DFT results

formula & space group & case & functional & calculated Eg(surface) [eV] \\
\hline
BeGeAsP & No. 9 & - & a search for surface states (r2SCAN) & 0.55 \\
Zn2Ge2AsP3 & No. 5 & face: (1 1 -1), atoms: as cut & a search for surface states (r2SCAN) & 0.00 \\
zinc-blende AlSb & - & face: (1 1 0), atoms: as cut & a search for surface states (r2SCAN+rVV10) & 0.62 \\
wurtzite-stannite Cu2CdSiS4 & - & face: (0 1 0), atoms: as cut & a search for surface states (r2SCAN) & 1.41 \\
perovskite LaLuO3 & - & face: (1 2 1) & a search for surface states (r2SCAN) & 3.97 \\